First-principles data

phonons alone in PBEsol, at 300 K gives Ni3PbBiS2 [R-3m] an electron mean free path λ (300 K) of 11.7 nm.